First-principles data

a-InGaZnO₄ model prepared by cooling at 270 K/ps, nearest metal to an H on metal at an O vacancy holding one H (charge -1; with two electrons trapped on metals)
functional: LAK on r²SCAN geometries
remark: such values missed their lab check; a learned potential made the glass; most sites may ionize in a larger cell; most sites include a lasting rearrangement of the glass; most sites are probably less stable than at charge +1
mean absolute ⁶⁷Zn quadrupolar coupling constant C_Q over 7 sites where that atom is Zn: 25.8 MHz
⁶⁷Zn NMR quadrupolar coupling magnitude abs(C_Q), lowest of 7 Zn sites: 16.8 MHz
maximum magnitude of the ⁶⁷Zn quadrupolar coupling constant C_Q over 7 sites where that atom is Zn: 44.7 MHz
spread (1 s.d.) in the absolute value of the nuclear quadrupole coupling constant C_Q of ⁶⁷Zn among 7 sites where the atom is zinc: 10.3 MHz

freestanding (0001)-oriented film of wurtzite GaN (P63mc, 4 cation layers thick), bare, faces named by its polarization as cut
functional: LDA on r²SCAN+rVV10 geometries
remark: not checked against measurements; the film left that phase as it relaxed, and what it became depends on the search
slab energy in excess of the bulk crystal divided by the total area of both surfaces: 2.366 J/m^2
formation energy E_f with respect to bulk wurtzite (P63mc): 648.5 meV per cation
difference in vacuum energy level, positively poled face minus negatively poled face: 0.01 eV

Al(N(CH₃)₂)(acac)* dissociation into Al(acac)* and N(CH₃)₂* on Al/Sc-terminated Al₃Sc(111), acac: acetylacetonate
functional: rev-vdW-DF2
remark: this method missed its lab check
transition-state energy relative to the adsorbed reactant: 1.05 eV

the gas-phase dissociative electron attachment e⁻ + AgCl(CNMe) → Ag(CNMe) + Cl⁻, CNMe: methyl isocyanide
functional: PBE0-D3(BJ)//ωB97X-D3(BJ)
remark: not checked against measurements
0 K thermochemical threshold energy: 0.98 eV

CF₃C(O)CC(CF₃)O adsorbed on the Rh(111) surface
functional: r²SCAN+rVV10//rev-vdW-DF2
remark: the same calculation in rev-vdW-DF2 missed its lab check; the slab's lower magnetic state isn't used
E_f (vs. H₂O(g), CH₄(g), HF(g), H₂(g)): 9.41 eV

cubic gallium arsenide, interstitial Cl
functional: HSE06
remark: a lower state may be missing; this method missed its lab check
most positive stable charge state: 1 e
lowest charge state that is stable: -1 e

(111) surface of silicon with one H atop every top-layer Si atom, etch step (*Si)SiCl3 + Cl(g) → *Si• + SiCl4(g) (Cl• breaking the last Si-Si back bond), surface area of 1.15 nm² per cell
functional: r²SCAN+rVV10
remark: not checked against measurements; without the halogen atom's spin-orbit coupling
adsorption energy of the reactant in the initial state, negative when bound: -0.33 eV
ΔE_rxn (separated reactants → separated products): -1.63 eV
ΔE from separated reactants to adsorbed products, prior to desorption: -1.94 eV

vacancy-compensated La-doped Pca2₁ Hf₀.₅Zr₀.₅O₂, La on 6.25% of cation sites and vacancies on 1.56% of O sites, (001) film, ε_xx = ε_yy = 0%, single SQS cell (Hf₁₅Zr₁₅La₂O₆₃)
functional: r2SCAN
remark: not checked against measurements
average clamped static dielectric constant: 24.7
out-of-plane static dielectric constant at fixed strain: 26.4
ε_∞ (mean): 4.83
long-axis (a) static dielectric constant, strain-clamped: 21.7
constant-strain static dielectric constant, b-axis component: 25.9
ε_33^S (static, polar axis c): 26.4

gas-phase DEA reaction CH₂Br + e⁻ → CHBr + H⁻
functional: CCSD(T)//ωB97X-D3(BJ)
remark: not checked against measurements; a ground state's spin is unsure; spin-contaminated
0 K thermochemical threshold energy: 3.63 eV

α-quartz silica in P3₂21, Si-site Mg paired with Si-site Sn, μ_tot(q = +1) = 1 μB, μ_tot(q = 0) = 0 μB
functional: r2SCAN
remark: it has rearranged away from the named sites; the same atoms are lower as another defect; such energies were too low in their lab check
vertical photoluminescence energy for electron capture at charge +1: 4.06 eV
vertical valence-band-to-defect transition energy, initial charge +1: 2.55 eV

CoCp(CO)2 adsorbed on Al/Co-terminated CoAl(110)
functional: detailed balance with unit sticking on r²SCAN+rVV10//rev-vdW-DF2
remark: the same calculation in rev-vdW-DF2 missed its lab check on binding energies; the program warned about an electronic state; the slab's lower magnetic state isn't used
log10 k_des (s⁻¹) at 200 °C: -15.3
log10 k_des (s⁻¹) at 300 °C: -9.4
log10 k_des (s⁻¹) at 400 °C: -5.3

N-for-O substitution in amorphous Ga-Zn oxide with 1 Ga to every 5 Zn, O site, originally CN = 4 with r(O–Zn) = 1.89, 1.94, 1.96, 2.19 Å
functional: HISS
remark: a learned potential made the glass; not checked against measurements, and a related check on crystals missed; one site in one model
(-/+) thermodynamic transition level below the conduction band edge: 1.30 eV
(-/+) thermodynamic transition level above the valence band edge: 2.19 eV

gas-phase ligand-exchange reaction ZrCl₄ + AlI₃ → ZrCl₃I + AlClI₂
functional: PBE0-D3(BJ)//ωB97X-D3(BJ)
remark: not checked against measurements
enthalpy of reaction at 298 K: 5.1 kJ mol⁻¹

bixbyite In2O3 in Ia-3, Fe on In's site, charge +2, spin 3/2, on the In site with 6 O at a mean 2.18 Å, about S6 symmetry, nucleus: In with 6 O at 2.13 to 2.23 Å, 6.35 Å from the atom with the most spin, mean of 6 alike
functional: DD-PBE0 on HSE06 geometries
quadrupolar coupling constant C_Q of ¹¹⁵In: -105 MHz
site spin magnetisation (Voronoi-cell integration): 0.000 electrons

hydroxylated monoclinic ZrO₂ (1̄11) surface with a bridging OH density of 4.5 nm⁻², reaction O-H* + MoO2Cl2 → O-MoO2Cl* + HCl at a full inhibitor layer of ethanol (bound by EtOH + OH* → C2H5O* + H2O; 4.5 per nm²), less one molecule per cell,, A = 1.33 nm² per cell
functional: rev-vdW-DF2//r²SCAN+rVV10
remark: not checked against measurements; the separated products may be too high
ΔE_rxn (separated reactants → separated products): -0.93 eV

gaseous imidazole
functional: ωB97X-D3(BJ)
d(C-H): 1.080 angstrom
length of the C-C bond: 1.365 angstrom
smallest carbon-nitrogen bond distance: 1.308 angstrom
max. C-N bond distance: 1.378 angstrom
d(N-H): 1.005 angstrom